Simulation summary

We ran DFT (PBEsol) on a (110) slab of PdSeI2 [#2] (thickness t = 10.7 Å) and found that its surface energy σ is 0.09 J m-2.

We ran DFT (r2SCAN) on the point defect Cu_As in Ag3AsO4 [#218] (1/4 substitution) and found that its electron spin polarization in an energy window around EF is -49.09 %.

We ran DFT (PBEsol) on FrAgSnCl4F2 [#5] and found that its me* is 0.73 m_0.

When a (110) thin film of Ag3CuAl2 (thickness t ≈ 9 Å (ordered-cell indices), Pt substitution at the outermost Ag sites) is calculated with DFT (r2SCAN) (remark: doubtful), the work function Φ is 4.55 eV.